Computed values

GGA-PBEsol gives the band of the bend of OH bonded to Si (the lower in wavenumber of 2 such; one mode per cell) at the reacting site after the step O-SiH3* + H2O → O-SiH2(OH)* + H2 (earlier: SiH3(NiPr2) binds at O-H and loses NiPr2 as HNiPr2) on hydroxylated (101) face of α-cristobalite SiO₂ with 4.9 OH nm⁻² present as single silanols (computational cell 1.6 nm² in area) (remark: not checked against measurements; the product may have lower forms; rough, from few k-points) an infrared intensity per cell, sum of the two in-plane polarizations of 88 km/mol.

r²SCAN+rVV10 gives a C atom (bonded to H, 2 C and Mg; C-C 1.39 to 1.47 Å, C-Mg 2.56 Å) of intact adsorbed MgCp2 on OH-terminated amorphous InGaZnO₄ (6.9 OH nm⁻²) (θ = 0.86 nm⁻²) (remark: one small patch, and a learned potential made the glass; the surface is metastable, as it has a lower form; partly dissociated, with a bond stretched by over 18%; a bond of the surface opens) a C–H bond length of 1.09 Å and a height above the topmost non-hydrogen atom of the adsorbate-free surface of 0.0 Å.

transition-state theory on rev-vdW-DF2//r²SCAN+rVV10 gives the reaction [C5H6O2]H* + Ta(NMe2)5 → [C5H6O2]Ta(NMe2)4* + HNMe2 (Ta(NMe2)5 = pentakis(dimethylamido)tantalum) at a full inhibitor layer of acetylacetone (enol) (bound by Hacac → C5H7O2* + ½ H2; 2.5 per nm²), less one molecule per cell, on bare Ru(0001) (1.57 nm² cell, gas at 10 Pa) (remark: not checked against measurements; with estimated vibrations) a log10(net TOF / s⁻¹) at 150 °C, without competing reactions of -1.5, a log10(net TOF / s⁻¹) at 250 °C, without competing reactions of -2.5 and a log10(net TOF / s⁻¹) at 350 °C, without competing reactions of -3.2.

HSE06-D3(BJ)//r²SCAN+rVV10 predicts that the etch step HF(g) → F (on 1 Hf) + H (on 1 O) (HF splitting its H-F bond, starting over Hf and O) on amorphous HfO₂ surface with an OH density of 6.7 nm⁻² (periodic surface cell, 1.19 nm² in area) (remark: not checked against measurements; one patch of a glass that a learned potential made) has an activation barrier relative to the adsorbed state of 0.25 eV, an apparent activation barrier relative to the separated reactants of -0.59 eV and an E_a,rev of 0.37 eV.